Calculated properties

PBEsol on r2SCAN geometries gives vacancy-mediated Os diffusion in Ru<sub>2</sub>Al<sub>3</sub> in I4/mmm, No. 139 (substituting for Al, as a complex with a vacant Al site) (remark: not checked against measurements; the host rearranges differently round the pair and the lone vacancy; in the lowest pair an atom of Ru has filled the Al vacancy and left its own site empty) a solute-vacancy binding energy (positive if they attract) of 0.71 eV. RPBE on r2SCAN geometries predicts that vacancy-mediated Be diffusion in MoP in P-6m2, No. 187 (substituting for P, as a complex with a vacant P site) (remark: not checked against measurements) has a solute-vacancy binding energy (positive if they attract) of -0.07 eV. DFT (r2SCAN) predicts that vacancy-mediated Ir diffusion in NbC in Fm-3m, No. 225 (substituting for Nb, as a complex with a vacant Nb site) (remark: not checked against measurements) has a solute-vacancy binding energy (positive if they attract) of 0.31 eV. optB86b-vdW on r2SCAN geometries predicts that Ni migration by the vacancy mechanism in Mo3Si in Pm-3n (on Mo's site, paired with a vacancy of Mo) (remark: not checked against measurements) has a solute-vacancy binding energy (positive if they attract) of 0.40 eV. DFT (r2SCAN) predicts that Mn migration by the vacancy mechanism in MoC in P-6m2 (on C's site, paired with a vacancy of C) (remark: not checked against measurements) has a solute-vacancy binding energy (positive if they attract) of 0.25 eV. optB86b-vdW on r2SCAN geometries predicts that vacancy-mediated Ge diffusion in ZrC in Fm-3m, No. 225 (substituting for Zr, as a complex with a vacant Zr site) (remark: not checked against measurements) has a solute-vacancy binding energy (positive if they attract) of 2.88 eV. RPBE on r2SCAN geometries gives vacancy-mediated La diffusion in IrAl in Pm-3m, No. 221 (substituting for Ir, as a complex with a vacant Ir site) (remark: not checked against measurements; may not be converged with the cell's size; the host rearranges differently round the pair and the lone vacancy) a solute-vacancy binding energy (positive if they attract) of 0.83 eV. RPBE on r2SCAN geometries predicts that Cr migration by the vacancy mechanism in TaB2 in P6/mmm (on Ta's site, paired with a vacancy of Ta) (remark: not checked against measurements) has a solute-vacancy binding energy (positive if they attract) of -0.02 eV. RPBE on r2SCAN geometries predicts that vacancy-mediated Ge diffusion in VN in P-6m2, No. 187 (V-site substitutional–vacancy pair, vacancy also on the V site) (remark: not checked against measurements; a structure wasn't relaxed in its final electronic state) has a solute-vacancy binding energy (positive if they attract) of 0.46 eV. PBEsol on r2SCAN geometries gives vacancy-mediated Sb diffusion in NbSi<sub>2</sub> in P6<sub>2</sub>22, No. 180 (substituting for Si, as a complex with a vacant Si site) (remark: not checked against measurements) a solute-vacancy binding energy (positive if they attract) of 0.65 eV. optB86b-vdW on r2SCAN geometries predicts that vacancy-mediated Pt diffusion in Mo<sub>2</sub>C in Pbcn, No. 60 (replacing molybdenum, paired with a molybdenum vacancy, with a < c < b) (remark: not checked against measurements) has a solute-vacancy binding energy (positive if they attract) of 0.47 eV. optB86b-vdW on r2SCAN geometries gives vacancy-mediated Ge diffusion in Ti<sub>3</sub>SiC<sub>2</sub> in P6<sub>3</sub>/mmc, No. 194 (substituting for Si, as a complex with a vacant Si site) (remark: not checked against measurements) a solute-vacancy binding energy (positive if they attract) of 0.01 eV. DFT (r2SCAN) gives vacancy-mediated Zr diffusion in V<sub>2</sub>AlC in P6<sub>3</sub>/mmc, No. 194 (substituting for Al, as a complex with a vacant Al site) (remark: not checked against measurements) a solute-vacancy binding energy (positive if they attract) of 0.03 eV. DFT (r2SCAN) gives vacancy-mediated vanadium diffusion in TiAl<sub>3</sub> in I4/mmm, No. 139 (begun from V on an Al site and an Al vacancy, lowest pair configuration with V relocated to an Ti site) (remark: not checked against measurements; a lower, disordered structure isn't counted; the host rearranges differently round the pair and the lone vacancy) a solute-vacancy binding energy (positive if they attract) of 0.31 eV. RPBE on r2SCAN geometries predicts that vacancy-mediated Zn diffusion in TiTaN<sub>2</sub> in I4<sub>1</sub>/amd, No. 141 (atomically ordered alloy, impurity substituting for nitrogen and paired with a vacant nitrogen site) (remark: not checked against measurements) has a solute-vacancy binding energy (positive if they attract) of 0.51 eV. RPBE on r2SCAN geometries predicts that vacancy-mediated Bi diffusion in HfN in Fm-3m, No. 225 (substituting for Hf, as a complex with a vacant Hf site) (remark: not checked against measurements) has a solute-vacancy binding energy (positive if they attract) of 0.31 eV.